an isolated pair of neutral B and Zn atoms, lowest electronic state found, head-on collision, by centre-of-mass energy / scalar-relativistic ωB97M-V (remark: not checked against measurements) / r_min at 1000 eV: 0.3272 Å / r_min at 3000 eV: 0.2006 Å
free pair of neutral silicon and potassium atoms, lowest-energy state found, zero impact parameter, as a function of c.m. collision energy / scalar-relativistic ωB97M-V (remark: not checked against measurements) / r_min at 1 eV: 2.135 Å / r_min at 3 eV: 1.888 Å / r_min at 10 eV: 1.537 Å / r_min at 30 eV: 1.247 Å / r_min at 100 eV: 0.952 Å / r_min at 300 eV: 0.660 Å
free pair of neutral sulfur and indium atoms, lowest-energy state found, zero impact parameter, as a function of c.m. collision energy / scalar-relativistic MP2 (remark: not checked against measurements) / r_min at 1000 eV: 0.567 Å / r_min at 3000 eV: 0.3842 Å
free pair of neutral barium and hafnium atoms, lowest-energy state found, zero impact parameter, as a function of c.m. collision energy / scalar-relativistic MP2 (remark: not checked against measurements; lacks spin-orbit coupling, which matters here) / r_min at 1 eV: 2.387 Å / r_min at 3 eV: 2.112 Å / r_min at 10 eV: 1.847 Å / r_min at 30 eV: 1.577 Å / r_min at 100 eV: 1.274 Å / r_min at 300 eV: 1.007 Å